Relaxed structures from a DFT study of Ag on Zn's site next to N on O's site in ZnO (P63mc)

They can include metastable forms, forms that only their symmetry keeps from distorting, and reference structures, such as a clean host or a free molecule. Many lattices were held, and may come from another functional. Learned potentials proposed many of the starting structures, and made any amorphous part.

A supercell with the defect (1 Ag, 1 N, 69 O and 69 Zn atoms, charge +2, net moment 2 μB), relaxed in HSE06:
140
Lattice="0 11.2078 -5.2115 8.0885 -8.4059 -5.2115 -8.0885 -8.4059 -5.2115" pbc="T T T"
O 0.004 -9.366 -13.652
O -0.044 -3.661 -13.664
O 1.23 -6.301 -13.622
Zn -1.625 -4.659 -13.057
Zn -3.229 -1.872 -13.057
Zn -0.028 -1.797 -13.026
Zn 3.262 -1.821 -13.006
Zn -0.284 -7.608 -12.944
Zn 1.592 -4.336 -12.932
O -1.6 -10.266 -11.057
O 3.25 -7.491 -11.066
O -3.228 -7.441 -11.074
O -1.589 -4.673 -11.075
O -3.223 -1.859 -11.066
O -1.626 0.93 -11.053
O 1.63 0.913 -11.051
Ag -6.115 1.675 -11.1
O -0.004 -13.052 -11.047
O 1.624 -10.272 -11.029
O -0.004 -7.485 -11.038
O 1.627 -4.652 -11.027
O 0.002 -1.856 -11.045
O 3.235 -1.878 -11.033
O 4.841 0.927 -11.031
Zn 1.625 -6.539 -10.457
Zn -3.204 -3.783 -10.459
Zn 0.011 -14.944 -10.44
Zn 1.622 -12.154 -10.417
Zn -1.615 -12.138 -10.427
Zn 0.016 -9.356 -10.39
Zn -1.615 -6.521 -10.412
Zn -0.007 -3.719 -10.408
Zn 3.25 -3.721 -10.363
Zn -1.604 -0.938 -10.407
Zn 1.631 -0.942 -10.399
Zn 4.851 -0.933 -10.405
Zn 0.056 1.867 -10.448
Zn 3.239 1.874 -10.434
Zn 6.491 1.863 -10.449
Zn -4.87 -1.337 -10.301
Zn -2.908 2.092 -10.292
N -5.892 1.539 -8.987
O -3.222 -9.307 -8.457
O -4.836 -6.511 -8.492
O 1.622 -6.546 -8.481
O -3.216 -3.772 -8.489
O -6.472 -3.734 -8.462
O 0.027 1.876 -8.476
O 3.209 1.892 -8.456
O 6.408 1.881 -8.462
O -1.638 4.665 -8.462
O 1.601 4.677 -8.458
O -1.646 -12.104 -8.446
O 1.626 -12.148 -8.439
O 0.007 -9.344 -8.424
O 3.234 -9.34 -8.429
O -1.609 -6.549 -8.447
O 4.843 -6.544 -8.43
O 6.467 -3.754 -8.444
O 0.004 -3.739 -8.443
O 3.239 -3.725 -8.391
O -4.791 -1.054 -8.422
O -1.601 -0.945 -8.439
O 1.635 -0.937 -8.412
O 4.848 -0.939 -8.41
O -3.114 1.874 -8.415
O -4.832 4.694 -8.438
O 4.843 4.68 -8.448
Zn -1.614 -10.255 -7.827
Zn 1.629 -10.283 -7.814
Zn 4.851 -10.263 -7.789
Zn 0.015 -7.47 -7.828
Zn 3.227 -7.473 -7.812
Zn -3.247 -7.432 -7.838
Zn -4.85 -4.656 -7.823
Zn -1.604 -4.687 -7.83
Zn 1.615 -4.691 -7.84
Zn 4.86 -4.686 -7.81
Zn -3.141 -1.969 -7.776
Zn -6.489 -1.896 -7.769
Zn 0.023 -1.883 -7.815
Zn 3.239 -1.867 -7.761
Zn 6.455 -1.911 -7.824
Zn -1.497 0.9 -7.781
Zn 1.627 0.942 -7.827
Zn 4.794 0.947 -7.846
Zn -0.012 3.742 -7.846
Zn -3.237 3.766 -7.762
Zn 3.221 3.755 -7.842
Zn -1.622 6.53 -7.802
Zn 1.586 6.531 -7.841
Zn -4.503 0.723 -7.725
O -3.242 -7.436 -5.853
O -6.444 -7.303 -5.924
O 1.601 -4.688 -5.861
O -4.829 -4.623 -5.852
O -1.624 -4.645 -5.861
O -0.028 3.73 -5.872
O 3.229 3.769 -5.86
O 1.59 6.524 -5.853
O -0.115 9.236 -5.921
O -0.02 -7.477 -5.847
O 3.227 -7.468 -5.839
O 6.478 -7.472 -5.832
O 4.865 -4.679 -5.832
O -3.232 -1.86 -5.832
O -0.008 -1.86 -5.834
O -1.625 0.931 -5.835
O 1.612 0.958 -5.842
O -3.259 3.719 -5.811
O -1.648 6.5 -5.83
O 3.233 -1.86 -5.725
Zn 3.228 -3.806 -5.276
Zn 1.566 -0.889 -5.252
Zn 4.911 -0.885 -5.276
Zn 4.858 -6.556 -5.218
Zn -4.864 -6.481 -5.209
Zn -1.591 -6.475 -5.219
Zn 1.609 -6.55 -5.22
Zn -3.226 -3.721 -5.188
Zn 0 -3.737 -5.239
Zn -4.85 -0.958 -5.174
Zn -1.628 -0.928 -5.204
Zn -3.227 1.865 -5.174
Zn -0.018 1.882 -5.221
Zn 3.24 1.897 -5.248
Zn -1.633 4.65 -5.203
Zn 1.573 4.614 -5.221
Zn -0.044 7.455 -5.213
O -0.013 -3.762 -3.271
O -0.033 1.893 -3.262
O 3.221 -3.756 -3.243
O -3.219 -3.72 -3.221
O -1.648 -0.911 -3.247
O 1.592 -0.913 -3.19
Zn 3.246 -1.87 -3.148
Zn -0.09 -1.91 -2.652
Zn 1.608 1.043 -2.655
Zn -1.619 0.941 -2.593
Zn -0.001 3.741 -2.59
